First-principles data

| formula | space group | theory | remark | formation energy per atom [eV/atom] |
|---|---|---|---|---|
| Ca6CuPd2Au3 | Cmmm | DFT-LDA | doubtful: it includes the strain energy of another functional's geometry | -0.62 |